Ti5Ga11 (P4mm), Nb at the Ti position (NbTi) (site 5 of 5), 20% Nb-doped
functional: r2SCAN
density of states within about 0.4 eV of the Fermi level: 0.364 states/eV per atom

ZrPd2Cu (Pmmn), Ti at the Zr position (TiZr), 1 of 8 replaced
functional: r2SCAN
lattice constant a: 4.574 Å
lattice constant b: 5.558 Å
lattice constant c: 4.835 Å
mean distance from the doped site to its 12 nearest neighbours: 2.753 Å
change in volume per atom: -1.100 %

CoCu3Al (I4mm)
functional: SevenNet-0 (machine-learned potential)
remark: doubtful: it relaxed to a cell whose proportions differ from the given one's by over 8%
shear modulus (Hill average): 42.84 GPa
Young's modulus (Hill average): 117.2 GPa
elastic constant C11: 208.7 GPa
elastic constant C12: 102.7 GPa
elastic constant C13: 134.7 GPa
elastic constant C33: 170.8 GPa

Pd8Ga2Ge (Immm), (001) surface plane, film thickness 11.4 Å
functional: HSEsol
computed band gap: 0.00 eV